[MACE-MPA-0 (machine-learned potential)] TiCuB (P-3m1): energy of formation = -0.5 eV/atom